When an isolated H⁰–Zn⁰ atom pair (lowest electronic state found, relative to the separate atoms) is calculated with scalar-relativistic CCSD(T) (remark: not checked against measurements), the interaction energy at a separation of 0.05 Å is 5920.6 eV, the interaction energy at a separation of 0.07 Å is 3725.2 eV, the interaction energy at a separation of 0.1 Å is 2193.5 eV, the interaction energy at a separation of 0.125 Å is 1540.0 eV, the interaction energy at a separation of 0.15 Å is 1132.4 eV and the interaction energy at a separation of 0.2 Å is 660.0 eV. When an isolated Cu⁰–Pd⁰ atom pair (lowest electronic state found, relative to the separate atoms) is calculated with scalar-relativistic LDA (remark: not checked against measurements), the interaction energy at a separation of 2.2 Å is -2.354 eV. When an isolated pair of neutral Al and Re atoms (lowest electronic state found, relative to the separate atoms) is calculated with scalar-relativistic ωB97M-V (remark: not checked against measurements), the interaction energy at a separation of 0.6 Å is 768.7 eV, the interaction energy at a separation of 0.7 Å is 452.9 eV and the interaction energy at a separation of 0.8 Å is 281.7 eV. When an isolated Zn⁰–Rh⁰ atom pair (lowest electronic state found, relative to the separate atoms) is calculated with scalar-relativistic LDA (remark: not checked against measurements), the interaction energy at a separation of 1.3 Å is 32.40 eV, the interaction energy at a separation of 1.4 Å is 19.53 eV, the interaction energy at a separation of 1.5 Å is 11.35 eV, the interaction energy at a separation of 1.6 Å is 6.150 eV, the interaction energy at a separation of 1.8 Å is 0.765 eV and the interaction energy at a separation of 2 Å is -1.400 eV. We ran scalar-relativistic PBE0 on an isolated Cl⁰–Zn⁰ atom pair (lowest electronic state found, relative to the separate atoms) (remark: not checked against measurements) and found that its interaction energy at a separation of 1.1 Å is 45.39 eV, its interaction energy at a separation of 1.2 Å is 28.88 eV, its interaction energy at a separation of 1.3 Å is 17.75 eV, its interaction energy at a separation of 1.4 Å is 10.30 eV, its interaction energy at a separation of 1.5 Å is 5.380 eV and its interaction energy at a separation of 1.6 Å is 2.194 eV. When an isolated Na⁰–V⁰ atom pair (lowest electronic state found, relative to the separate atoms) is calculated with scalar-relativistic MP2 (remark: not checked against measurements), the interaction energy at a separation of 0.15 Å is 8954.9 eV, the interaction energy at a separation of 0.2 Å is 5116.2 eV, the interaction energy at a separation of 0.25 Å is 3199.0 eV, the interaction energy at a separation of 0.3 Å is 2158.0 eV, the interaction energy at a separation of 0.35 Å is 1533.0 eV and the interaction energy at a separation of 0.4 Å is 1079.2 eV. We ran scalar-relativistic LDA on an isolated pair of neutral P and Ti atoms (lowest electronic state found, relative to the separate atoms) (remark: not checked against measurements) and found that its interaction energy at a separation of 0.15 Å is 11350.7 eV, its interaction energy at a separation of 0.2 Å is 6496.9 eV, its interaction energy at a separation of 0.25 Å is 4133.1 eV, its interaction energy at a separation of 0.3 Å is 2809.0 eV, its interaction energy at a separation of 0.35 Å is 1915.8 eV and its interaction energy at a separation of 0.4 Å is 1344.6 eV. We ran scalar-relativistic MP2 on an isolated In⁰–Os⁰ atom pair (lowest electronic state found, relative to the separate atoms) (remark: not checked against measurements; lacks spin-orbit coupling, which matters here; less sure, as one determinant describes the pair poorly) and found that its interaction energy at a separation of 1.5 Å is 32.88 eV and its interaction energy at a separation of 2 Å is 1.712 eV. We ran scalar-relativistic CCSD(T) on an isolated Ar⁰–Ti⁰ atom pair (lowest electronic state found, relative to the separate atoms) (remark: not checked against measurements) and found that its interaction energy at a separation of 2 Å is 2.220 eV, its interaction energy at a separation of 2.2 Å is 1.190 eV, its interaction energy at a separation of 2.4 Å is 0.724 eV, its interaction energy at a separation of 2.6 Å is 0.483 eV, its interaction energy at a separation of 2.8 Å is 0.331 eV and its interaction energy at a separation of 3 Å is 0.222 eV. We ran scalar-relativistic MP2 on an isolated Na⁰–Sn⁰ atom pair (lowest electronic state found, relative to the separate atoms) (remark: not checked against measurements) and found that its interaction energy at a separation of 2 Å is 1.442 eV, its interaction energy at a separation of 2.2 Å is 0.018 eV and its interaction energy at a separation of 2.4 Å is -0.744 eV. When an isolated pair of neutral Ag and Bi atoms (lowest electronic state found, relative to the separate atoms) is calculated with scalar-relativistic ωB97M-V (remark: not checked against measurements), the interaction energy at a separation of 0.4 Å is 8583.6 eV, the interaction energy at a separation of 0.45 Å is 6010.6 eV, the interaction energy at a separation of 0.5 Å is 4356.0 eV, the interaction energy at a separation of 0.6 Å is 2456.0 eV, the interaction energy at a separation of 0.7 Å is 1427.0 eV and the interaction energy at a separation of 0.8 Å is 850.3 eV. When an isolated Mn⁰–Fe⁰ atom pair (lowest electronic state found, relative to the separate atoms) is calculated with scalar-relativistic CCSD(T) (remark: not checked against measurements), the interaction energy at a separation of 0.25 Å is 7159.0 eV, the interaction energy at a separation of 0.3 Å is 4589.9 eV, the interaction energy at a separation of 0.35 Å is 3109.4 eV, the interaction energy at a separation of 0.4 Å is 2203.2 eV, the interaction energy at a separation of 0.45 Å is 1570.3 eV and the interaction energy at a separation of 0.5 Å is 1090.7 eV. We ran scalar-relativistic PBE0 on an isolated As⁰–Sn⁰ atom pair (lowest electronic state found, relative to the separate atoms) (remark: not checked against measurements) and found that its interaction energy at a separation of 0.3 Å is 9935.8 eV, its interaction energy at a separation of 0.35 Å is 6705.6 eV, its interaction energy at a separation of 0.4 Å is 4744.7 eV, its interaction energy at a separation of 0.45 Å is 3348.4 eV, its interaction energy at a separation of 0.5 Å is 2397.2 eV and its interaction energy at a separation of 0.6 Å is 1335.0 eV. When an isolated He⁰–Tl⁰ atom pair (lowest electronic state found, relative to the separate atoms) is calculated with scalar-relativistic CCSD(T) (remark: not checked against measurements; lacks spin-orbit coupling, which matters here), the interaction energy at a separation of 2 Å is 0.737 eV, the interaction energy at a separation of 2.2 Å is 0.364 eV, the interaction energy at a separation of 2.4 Å is 0.172 eV, the interaction energy at a separation of 2.6 Å is 0.075 eV and the interaction energy at a separation of 2.8 Å is 0.027 eV. We ran scalar-relativistic CCSD(T) on an isolated Zr⁰–Ru⁰ atom pair (lowest electronic state found, relative to the separate atoms) (remark: not checked against measurements) and found that its interaction energy at a separation of 0.5 Å is 2560.2 eV, its interaction energy at a separation of 0.6 Å is 1440.6 eV, its interaction energy at a separation of 0.7 Å is 861.0 eV, its interaction energy at a separation of 0.9 Å is 303.9 eV, its interaction energy at a separation of 1 Å is 178.5 eV and its interaction energy at a separation of 1.1 Å is 104.7 eV. We ran scalar-relativistic Hartree-Fock on an isolated pair of neutral Rh and I atoms (lowest electronic state found, relative to the separate atoms) (remark: not checked against measurements) and found that its interaction energy at a separation of 1.4 Å is 49.86 eV, its interaction energy at a separation of 1.5 Å is 32.35 eV, its interaction energy at a separation of 1.6 Å is 20.94 eV, its interaction energy at a separation of 1.8 Å is 8.405 eV, its interaction energy at a separation of 2 Å is 2.596 eV and its interaction energy at a separation of 2.2 Å is -0.155 eV. When an isolated In⁰–Bi⁰ atom pair (lowest electronic state found, relative to the separate atoms) is calculated with scalar-relativistic LDA (remark: not checked against measurements; lacks spin-orbit coupling, which matters here), the interaction energy at a separation of 1.2 Å is 142.5 eV, the interaction energy at a separation of 1.3 Å is 91.35 eV, the interaction energy at a separation of 1.4 Å is 58.72 eV, the interaction energy at a separation of 1.5 Å is 37.69 eV, the interaction energy at a separation of 1.6 Å is 23.97 eV and the interaction energy at a separation of 1.8 Å is 8.957 eV. When an isolated pair of neutral Na and Cu atoms (lowest electronic state found, relative to the separate atoms) is calculated with scalar-relativistic PBE0 (remark: not checked against measurements), the interaction energy at a separation of 0.45 Å is 853.6 eV, the interaction energy at a separation of 0.5 Å is 625.1 eV, the interaction energy at a separation of 0.6 Å is 356.9 eV, the interaction energy at a separation of 0.7 Å is 216.7 eV, the interaction energy at a separation of 0.8 Å is 134.3 eV and the interaction energy at a separation of 0.9 Å is 81.53 eV. We ran scalar-relativistic r2SCAN on an isolated Ti⁰–Se⁰ atom pair (lowest electronic state found, relative to the separate atoms) (remark: not checked against measurements; r2SCAN's free Ti atom has a configuration that isn't the lowest in CCSD(T)) and found that its interaction energy at a separation of 1.5 Å is 10.00 eV, its interaction energy at a separation of 1.6 Å is 4.530 eV, its interaction energy at a separation of 1.8 Å is -1.579 eV and its interaction energy at a separation of 2 Å is -3.986 eV. When an isolated Xe⁰–Re⁰ atom pair (lowest electronic state found, relative to the separate atoms) is calculated with scalar-relativistic PBE0 (remark: not checked against measurements; lacks spin-orbit coupling, which matters here), the interaction energy at a separation of 1.2 Å is 141.8 eV, the interaction energy at a separation of 1.3 Å is 95.33 eV, the interaction energy at a separation of 1.4 Å is 64.27 eV, the interaction energy at a separation of 1.5 Å is 43.21 eV, the interaction energy at a separation of 1.6 Å is 29.23 eV and the interaction energy at a separation of 1.8 Å is 13.70 eV. We ran scalar-relativistic MP2 on an isolated K⁰–Pb⁰ atom pair (lowest electronic state found, relative to the separate atoms) (remark: not checked against measurements; lacks spin-orbit coupling, which matters here) and found that its interaction energy at a separation of 1 Å is 190.1 eV, its interaction energy at a separation of 1.1 Å is 128.8 eV, its interaction energy at a separation of 1.2 Å is 88.63 eV, its interaction energy at a separation of 1.3 Å is 61.59 eV, its interaction energy at a separation of 1.4 Å is 43.08 eV and its interaction energy at a separation of 1.5 Å is 30.28 eV. We ran scalar-relativistic r2SCAN on an isolated P⁰–Ag⁰ atom pair (lowest electronic state found, relative to the separate atoms) (remark: not checked against measurements) and found that its interaction energy at a separation of 2 Å is -1.234 eV and its interaction energy at a separation of 2.2 Å is -1.823 eV. We ran scalar-relativistic Hartree-Fock on an isolated Rh⁰–La⁰ atom pair (lowest electronic state found, relative to the separate atoms) (remark: not checked against measurements) and found that its interaction energy at a separation of 0.8 Å is 685.5 eV, its interaction energy at a separation of 0.9 Å is 430.6 eV, its interaction energy at a separation of 1 Å is 266.1 eV, its interaction energy at a separation of 1.1 Å is 163.0 eV, its interaction energy at a separation of 1.2 Å is 99.70 eV and its interaction energy at a separation of 1.3 Å is 60.77 eV. When an isolated Li⁰–Ar⁰ atom pair (lowest electronic state found, relative to the separate atoms) is calculated with scalar-relativistic PBE0 (remark: not checked against measurements), the interaction energy at a separation of 3.25 Å is 0.049 eV. When an isolated neutral Cs–Cs atom pair (lowest electronic state found, relative to the separate atoms) is calculated with scalar-relativistic Hartree-Fock (remark: not checked against measurements), the interaction energy at a separation of 0.35 Å is 10671.8 eV, the interaction energy at a separation of 0.4 Å is 7401.8 eV, the interaction energy at a separation of 0.45 Å is 5305.6 eV, the interaction energy at a separation of 0.5 Å is 3871.3 eV, the interaction energy at a separation of 0.6 Å is 2143.3 eV and the interaction energy at a separation of 0.7 Å is 1320.4 eV. We ran scalar-relativistic Hartree-Fock on an isolated I⁰–Bi⁰ atom pair (lowest electronic state found, relative to the separate atoms) (remark: not checked against measurements; lacks spin-orbit coupling, which matters here) and found that its interaction energy at a separation of 2 Å is 7.902 eV, its interaction energy at a separation of 2.2 Å is 2.724 eV, its interaction energy at a separation of 2.4 Å is 0.284 eV and its interaction energy at a separation of 2.6 Å is -0.721 eV. When an isolated Ga⁰–Pd⁰ atom pair (lowest electronic state found, relative to the separate atoms) is calculated with scalar-relativistic ωB97M-V (remark: not checked against measurements), the interaction energy at a separation of 0.3 Å is 8910.8 eV, the interaction energy at a separation of 0.35 Å is 5962.0 eV, the interaction energy at a separation of 0.4 Å is 4148.5 eV, the interaction energy at a separation of 0.45 Å is 2997.5 eV, the interaction energy at a separation of 0.5 Å is 2152.3 eV and the interaction energy at a separation of 0.6 Å is 1130.8 eV. When an isolated O⁰–S⁰ atom pair (lowest electronic state found, relative to the separate atoms) is calculated with scalar-relativistic LDA (remark: not checked against measurements), the interaction energy at a separation of 0.8 Å is 63.78 eV, the interaction energy at a separation of 0.9 Å is 30.82 eV, the interaction energy at a separation of 1 Å is 12.31 eV, the interaction energy at a separation of 1.1 Å is 2.136 eV, the interaction energy at a separation of 1.2 Å is -3.265 eV and the interaction energy at a separation of 1.3 Å is -5.931 eV. We ran scalar-relativistic MP2 on an isolated Cu⁰–Kr⁰ atom pair (lowest electronic state found, relative to the separate atoms) (remark: not checked against measurements) and found that its interaction energy at a separation of 0.8 Å is 305.6 eV, its interaction energy at a separation of 0.9 Å is 178.9 eV, its interaction energy at a separation of 1 Å is 109.2 eV, its interaction energy at a separation of 1.1 Å is 68.71 eV, its interaction energy at a separation of 1.2 Å is 43.87 eV and its interaction energy at a separation of 1.3 Å is 28.08 eV. When an isolated H⁰–Y⁰ atom pair (lowest electronic state found, relative to the separate atoms) is calculated with scalar-relativistic r2SCAN (remark: not checked against measurements), the interaction energy at a separation of 0.6 Å is 65.32 eV, the interaction energy at a separation of 0.7 Å is 39.49 eV, the interaction energy at a separation of 0.8 Å is 24.39 eV, the interaction energy at a separation of 0.9 Å is 15.18 eV, the interaction energy at a separation of 1 Å is 9.296 eV and the interaction energy at a separation of 1.1 Å is 5.366 eV. We ran scalar-relativistic Hartree-Fock on an isolated Be⁰–Kr⁰ atom pair (lowest electronic state found, relative to the separate atoms) (remark: not checked against measurements) and found that its interaction energy at a separation of 2.4 Å is 1.063 eV, its interaction energy at a separation of 2.6 Å is 0.733 eV, its interaction energy at a separation of 2.8 Å is 0.494 eV, its interaction energy at a separation of 3 Å is 0.325 eV, its interaction energy at a separation of 3.25 Å is 0.187 eV and its interaction energy at a separation of 3.5 Å is 0.105 eV. When an isolated Se⁰–Nb⁰ atom pair (lowest electronic state found, relative to the separate atoms) is calculated with scalar-relativistic LDA (remark: not checked against measurements), the interaction energy at a separation of 1.3 Å is 43.56 eV, the interaction energy at a separation of 1.4 Å is 26.31 eV, the interaction energy at a separation of 1.5 Å is 14.66 eV, the interaction energy at a separation of 1.6 Å is 6.857 eV, the interaction energy at a separation of 1.8 Å is -1.722 eV and the interaction energy at a separation of 2 Å is -5.127 eV.